crystal  symmetry  theory  threshold energy for direct absorption of 1 per micrometer [eV]  calculated excess of the optical onset over the energy gap [eV]  threshold energy for direct absorption of 10 per micrometer [eV]  linear absorption coefficient (direct transitions, 589 nm) [per μm]  ideal solar cell efficiency for a 0.5 μm thick absorber with direct absorption only [%]
K2Sc2HfS6  C2/m  r2SCAN shifted to the HSE06 gap  3.41  0.78  3.47  0.00  1.3
Mo2O8RbTl  P-3m1, no. 164  r2SCAN shifted to the HSE06 gap  4.85  0.14  5.21  0.00  0.0
Cr3O8P2  P-1, no. 2  r2SCAN+U shifted to the HSE06 gap  4.51  0.17  6.38  0.00  0.0
BaCdLaO6Ta  Cm, no. 8  r2SCAN shifted to the HSE06 gap  5.37  0.09  5.87  0.00  0.0
C4H5LiO6  P21, no. 4  r2SCAN+rVV10 shifted to the HSE06 gap  6.40  0.07  6.46  0.00  0.0
Br2CoF2Rb2  C2/m, no. 12  r2SCAN+U+rVV10 shifted to the HSE06 gap  5.26  0.55  5.92  0.00  0.0
C7H3N2NaO6  P3121, no. 152  r2SCAN+rVV10 shifted to the HSE06 gap  3.77  0.20  4.41  0.00  0.5
Mg2O8SnTa2  C2/c, no. 15  r2SCAN shifted to the HSE06 gap  4.12  0.13  4.19  0.00  0.0
CaAg2HfF8  Pmmm  r2SCAN shifted to the HSE06 gap  5.68  1.16  6.44  0.00  0.0
Br2F2Ta  Immm, no. 71  r2SCAN+rVV10 shifted to the HSE06 gap  3.78  0.73  3.94  0.00  0.8
Cl6NaPuV  P-31c, no. 163  r2SCAN+U+rVV10 shifted to the HSE06 gap  2.88  0.12  5.22  0.00  4.6
FeLa2O7Sb  Imma, no. 74  r2SCAN+U shifted to the HSE06 gap  3.69  0.27  4.29  0.00  0.5